Q: What does MS-B86bl give for neutral antisite Ti on the Co sublattice (TiCo) in Ti-Co-Al compound TiCo₂Al₃ (P4/mmm, #123) (24-atom host supercell, chemical potentials taken from the elemental phases) (remark: doubtful: it includes the strain energy of another functional's geometry)?
A: The formation energy is 2.4 eV.